Calculated properties

1. Hf₂Ti₃Rh (R-3m), neutral Hf-on-Rh antisite (Hf_{Rh}), pure-element reservoirs, 24-atom supercell: optPBE-vdW (remark: doubtful: it includes the strain energy of another functional's geometry) formation enthalpy 3.83 eV
2. Sn2PtS6, sheet: HSE12 computed largest gap near EF 2.888 eV, computed highest occupied to lowest unoccupied eigenvalue gap 2.888 eV
3. MgCd₂Te₃ (P3m1), neutral missing Mg atom (v_{Mg}) (site 1 of 2), pure-element reservoirs, 36-atom supercell: PET-OMat-S (machine-learned potential) formation enthalpy 3.38 eV
4. GdInO3 (Pnma), (001) surface, 8.3 Å film: DFT-HSE06 electron affinity (EA) 3.38 eV
5. magnesium hexafluorotitanate (Fm-3m), Au substituting for Mg (Au_{Mg}), site fraction 1/8: DFT-PBEsol net spin magnetization integrated over the cell 1 μ_B, highest spin magnetic moment among all atomic sites 0.612 μ_B
6. Y₃Pd₈Au (Cm), Ag substituting for Pd (Ag_{Pd}) (site 4 of 4), site fraction 1/24: DFT-r2SCAN (remark: doubtful: the cells may differ in a second way, such as a distortion that only some of them made, so their differences needn't come from the stated change) D(E) averaged from about 0.4 eV below to about 0.4 eV above EF 0.412 states/eV per atom
7. Cd3Hg2STe4 (R3m), (11-20) surface, 9.0 Å film: PET-OMat-S (machine-learned potential) surface energy σ 0.12 J/m2
8. Heusler Co₂MnGa, As substituting for Co (As_{Co}), site fraction 1/16: PBEsol+DMFT largest screened d-shell local moment in the paramagnetic phase 3.276 μ_B, largest instantaneous d-shell magnetic moment 3.488 μ_B
9. CsLuTe2 (R-3m), (11-20) surface, 8.8 Å film: DFT-PBEsol ionization potential 4.27 eV
10. Ba₂AuO₂Cl (R-3m), neutral missing O atom (v_{O}), pure-element reservoirs, 42-atom supercell: mBEEF (remark: doubtful: it includes the strain energy of another functional's geometry) formation enthalpy 3.89 eV
11. dimanganese boride(101) surface (I4/mcm), 6.3-Å-thick slab: DFT-r2SCAN (remark: doubtful) vacuum work function 4.52 eV
12. Zn₂Sn₂PBiSb₂ (C2): DFT-PBEsol computed band-gap energy 0.00 eV